First-principles data

Within PBE, C54 titanium digermanide (Fddd, No. 70) ([010] axis strained uniaxially by -0.75%) is found to have a density of states within about 0.2 eV of the Fermi level of 0.351 states/eV per atom.

L12 lanthanum tristannide (Pm-3m, No. 221) was studied in LDA (remark: doubtful), where its density of states within about 0.2 eV of the Fermi level equals 0.579 states/eV per atom and its mean Fermi velocity equals 6.321 10⁵ m/s.